TiSi2 (titanium disilicide) (Cmcm, orthorhombic), unsupported (001) film with a thickness of 0.53 nm, made, 3 atomic layers thick, [100] transport at 300 K, states projected onto atom-centered spheres by DFT (r2SCAN) => ballistic conductance projected onto layer 1 from the top (Ti + Si), normalized to the total 39.2 %, ballistic conductance projected onto layer 2 from the top (Ti + Si), normalized to the total 21.5 %
Ta (tantalum) (Im-3m, cubic), unsupported (111) film with a thickness of 1.15 nm, made, 12 atomic layers thick, [10-1] transport at 300 K, states projected onto atom-centered spheres by DFT (r2SCAN) (remark: magnetic here, unlike the bulk, perhaps spuriously; functionals differ widely on its moments) => ballistic conductance projected onto layer 1 from the top, normalized to the total 7.3 %, ballistic conductance projected onto layer 2 from the top, normalized to the total 9.2 %, ballistic conductance projected onto layer 3 from the top, normalized to the total 5.5 %, ballistic conductance projected onto layer 4 from the top, normalized to the total 8.3 %, ballistic conductance projected onto layer 5 from the top, normalized to the total 10.0 %, ballistic conductance projected onto layer 6 from the top, normalized to the total 9.6 %
NiAl (nickel monoaluminide) (Pm-3m, cubic), unsupported (110) film with a thickness of 3.04 nm, made, slab of 15 atomic layers, ordered F adlayer (8.6 atoms/nm²) on the top surface, 300 K, transport along [001], projected onto atomic spheres by DFT (r2SCAN) => ballistic conductance projected onto layer 12 from the top (Al + Ni), normalized to the total 6.5 %, ballistic conductance projected onto layer 13 from the top (Al + Ni), normalized to the total 7.1 %, ballistic conductance projected onto layer 14 from the top (Al + Ni), normalized to the total 7.1 %, ballistic conductance projected onto layer 15 from the top (Al + Ni), normalized to the total 8.1 %
PtAl (P213), free-standing 1.03 nm thick (110) film, 18 atomic layers, both faces Al-terminated and cut 0.65 Å above the next Al/Pt layer, 300 K, current along [001], by projection on atomic spheres by DFT (r2SCAN) => proportion of the total ballistic conductance G_bal in atomic plane 7 from the top (a plane of aluminum) 0.7 %, ballistic conductance projected onto layer 8 from the top (Al + Pt), normalized to the total 6.8 %, proportion of the total ballistic conductance G_bal in atomic plane 9 from the top (a plane of platinum) 7.7 %, proportion of the total ballistic conductance G_bal in atomic plane 10 from the top (a plane of platinum) 7.5 %, ballistic conductance projected onto layer 11 from the top (Al + Pt), normalized to the total 6.7 %, proportion of the total ballistic conductance G_bal in atomic plane 12 from the top (a plane of aluminum) 0.7 %
CuAl2 (copper dialuminide) (I4/mcm, tetragonal), unsupported (110) film with a thickness of 0.57 nm, made, [001] transport at 300 K, 5-atomic-layer slab with two Al-terminated surfaces, each cleaved 1.35 Å above the underlying Al layer, top side carrying an ordered O adlayer of 4.9 × 10¹⁴ atoms/cm², from projections onto atom-centered spheres by DFT (r2SCAN) => fraction of the ballistic conductance carried by the adsorbed O atoms 7.7 %, proportion of the total ballistic conductance G_bal in atomic plane 1 from the top (a plane of aluminum) 9.7 %, proportion of the total ballistic conductance G_bal in atomic plane 2 from the top (a plane of aluminum) 7.1 %, proportion of the total ballistic conductance G_bal in atomic plane 3 from the top (a plane of copper) 48.0 %, proportion of the total ballistic conductance G_bal in atomic plane 4 from the top (a plane of aluminum) 10.9 %, proportion of the total ballistic conductance G_bal in atomic plane 5 from the top (a plane of aluminum) 16.6 %
MoP (molybdenum phosphide) (P-6m2, hexagonal), unsupported (10-10) film with a thickness of 1.12 nm, made, thickness: 8 atomic layers, non-equivalent faces, top termination: P, top-side adsorbate: Cl (ordered, 9.7 atoms/nm²), T = 300 K, J ∥ [0001], projection: atomic spheres by DFT (r2SCAN) (remark: the adsorbed atoms are so close that they probably repel and overlap) => proportion of the total ballistic conductance G_bal in atomic plane 6 from the top (a plane of molybdenum) 13.4 %, proportion of the total ballistic conductance G_bal in atomic plane 7 from the top (a plane of phosphorus) 1.8 %, proportion of the total ballistic conductance G_bal in atomic plane 8 from the top (a plane of molybdenum) 27.8 %
Co (cobalt) (P6_3/mmc, hexagonal), unsupported nanowire of diameter 0.61 nm with its axis along [2-1-10], made, periodic cell of 7 atoms, current parallel to the wire at 300 K, weighted by atomic-sphere projections by DFT (PBEsol) (remark: a lower magnetic state may have been missed) => fraction of the ballistic conductance carried by undercoordinated atoms 88.0 %
Al (aluminum) (Fm-3m, cubic), unsupported (111) film with a thickness of 1.15 nm, made, slab of 5 atomic layers, ordered F adlayer (7.3 atoms/nm²) on the top surface, 300 K, transport along [10-1], projected onto atomic spheres by DFT (r2SCAN) => fraction of the ballistic conductance carried by the adsorbed F atoms 3.8 %, ballistic conductance projected onto layer 1 from the top, normalized to the total 19.1 %, ballistic conductance projected onto layer 2 from the top, normalized to the total 19.0 %, ballistic conductance projected onto layer 3 from the top, normalized to the total 19.2 %, ballistic conductance projected onto layer 4 from the top, normalized to the total 18.2 %, ballistic conductance projected onto layer 5 from the top, normalized to the total 20.8 %
CoSi2 (cobalt disilicide) (Fm-3m, cubic), unsupported (110) film with a thickness of 1.13 nm, made, slab of 6 atomic layers, ordered F adlayer (5 atoms/nm²) on the top surface, 300 K, transport along [1-10], projected onto atomic spheres by DFT (r2SCAN) => ballistic conductance projected onto layer 6 from the top (Co + Si), normalized to the total 22.3 %
NbAs (niobium arsenide) (I4_1md, tetragonal), unsupported (001) film with a thickness of 2.36 nm, made, 16 atomic layers thick, inequivalent surfaces, Nb termination on top, 300 K, current along the low-conductivity in-plane <100> axis, atomic-sphere projection by DFT (r2SCAN) (remark: magnetic here, unlike the bulk, perhaps spuriously) => proportion of the total ballistic conductance G_bal in atomic plane 7 from the top (a plane of niobium) 6.3 %, proportion of the total ballistic conductance G_bal in atomic plane 8 from the top (a plane of arsenic) 0.7 %, proportion of the total ballistic conductance G_bal in atomic plane 9 from the top (a plane of niobium) 5.7 %, proportion of the total ballistic conductance G_bal in atomic plane 10 from the top (a plane of arsenic) 1.1 %, proportion of the total ballistic conductance G_bal in atomic plane 11 from the top (a plane of niobium) 7.2 %, proportion of the total ballistic conductance G_bal in atomic plane 12 from the top (a plane of arsenic) 1.2 %
NiSi2 (nickel disilicide) (Fm-3m, cubic), unsupported nanowire of diameter 1.66 nm with its axis along [100], made, 90 atoms/cell, cell formula Ni30Si60, 300 K, I ∥ wire axis, site-projected within atomic spheres by DFT (r2SCAN) (remark: the k-mesh may miscount a channel) => fraction of the ballistic conductance carried by undercoordinated atoms 59.0 %
VSi2 (vanadium disilicide) (P6_222, hexagonal), unsupported (10-10) film with a thickness of 0.35 nm, made, 5-layer slab, Si-terminated on both sides, outermost Si–Si interlayer spacing 0.64 Å before relaxation, transport along [1-210] at 300 K, projected onto atomic spheres by DFT (r2SCAN) (remark: magnetic here, unlike the bulk, perhaps spuriously; functionals differ widely on its moments) => proportion of the total ballistic conductance G_bal in atomic plane 1 from the top (a plane of silicon) 8.6 %, proportion of the total ballistic conductance G_bal in atomic plane 2 from the top (a plane of silicon) 3.4 %, proportion of the total ballistic conductance G_bal in atomic plane 3 from the top (a plane of vanadium) 75.2 %, proportion of the total ballistic conductance G_bal in atomic plane 4 from the top (a plane of silicon) 3.3 %, proportion of the total ballistic conductance G_bal in atomic plane 5 from the top (a plane of silicon) 9.5 %